According to r2SCAN, cubic Ca3Ag8 (Im-3m) has an interband ε2 (3 eV) of 2.6 and an interband ε2 (5 eV) of 3.9.

At the r2SCAN level, hexagonal Ca2Au6Sn3 (P-62m) shows an interband ε2 (0.5 eV) of 59, an interband ε2 (0.75 eV) of 52, an interband ε2 (1 eV) of 50, an interband ε2 (1.25 eV) of 32, an interband ε2 (1.5 eV) of 30 and an interband ε2 (2 eV) of 17.

At the r2SCAN level, orthorhombic Y3ZnN (Pnma) shows an interband ε2 (3 eV) of 12 and an interband ε2 (5 eV) of 5.5.

At the r2SCAN level, Fe3InGe2 (P6/mmm) shows an interband ε2 (3 eV) of 12 and an interband ε2 (5 eV) of 11.

According to r2SCAN, monoclinic Mg4In2Ga5 (P2/m) has an interband ε2 (3 eV) of 8.7 and an interband ε2 (5 eV) of 2.3.

At the r2SCAN level, LaAg7Ga5 (Imm2) shows an interband ε2 (0.5 eV) of 121, an interband ε2 (0.75 eV) of 90, an interband ε2 (1 eV) of 66, an interband ε2 (1.25 eV) of 47, an interband ε2 (1.5 eV) of 37 and an interband ε2 (2 eV) of 21.

According to r2SCAN, tetragonal Ba2ZnAl7 (P-4m2) has an interband ε2 (3 eV) of 18 and an interband ε2 (5 eV) of 4.3.

According to r2SCAN, ZrCuZn2 (F-43m) has an interband ε2 (3 eV) of 15 and an interband ε2 (5 eV) of 14.

According to r2SCAN, monoclinic Ba4PdAu2 (C2/m) has an interband ε2 (3 eV) of 4.3 and an interband ε2 (5 eV) of 4.0.

According to r2SCAN, tetragonal NbMnAl2 (P4/mmm) has an interband ε2 (3 eV) of 17 and an interband ε2 (5 eV) of 9.2.

At the r2SCAN level, Sc2WB6 (P6/mmm) shows an interband ε2 (0.5 eV) of 43, an interband ε2 (0.75 eV) of 37, an interband ε2 (1 eV) of 33, an interband ε2 (1.25 eV) of 30, an interband ε2 (1.5 eV) of 26 and an interband ε2 (2 eV) of 21.

According to r2SCAN, tetragonal Ti2PdCu3Al2 (P-4m2) has an interband ε2 (3 eV) of 11 and an interband ε2 (5 eV) of 14.